Calculated properties

| crystal | method | lowest-energy spin multiplicity |
|---|---|---|
| gaseous Mo(CH3N(CH3)NH)Br3 | ωB97M-V//ωB97X-D3(BJ) | 3 |
| gaseous Rh(CH3C(O)O)F5 | ωB97M-V//ωB97X-D3(BJ) | 4 |